[r2SCAN ΔSCF on r2SCAN+rVV10 geometries] bare Si(100) p(2×2) surface with tilted dimers, surface Si atom (bonded to 3 Si, and to Mo of the adsorbate; 0.3 Å below the adsorbate-free surface's top heavy atom) beside the adsorbed product of the step MoO2Cl2 → MoO2Cl* + Cl*, at a coverage of 0.85/nm² (remark: its lab check passed, but had no case like this; the product may have lower forms): Si 2p3/2 XPS shift due to initial-state effects, measured from the substrate's own peak = 0.03 eV
[ωB97M-V/C-PCM//B3LYP-D4] Si-O bond breaking by H₃PO₄(aq) plus H₃O⁺(aq) in SiO₂ modeled as a Si(OH)F₂-OSiH₃ cluster, extra explicit H2O: 3, etchant: 1 mol/L, preassociated, mechanism: associative (remark: this method missed its lab check): Gibbs free energy change from the separated reactants to the product complex at 25 °C = 39.6 kJ mol⁻¹
[r2SCAN+rVV10] an adatom of H on free-standing monolayer 1T-SnS2: stable defect charge q (EF = midgap) = 1 e
[ωB97M-V//r2SCAN+rVV10] CHF3 adsorbed on bare α-quartz SiO2(0001), closed by siloxane bridges, coverage 0.70 per nm², intact (remark: not checked against measurements): energy of adsorption, negative when adsorption is favorable = -0.26 eV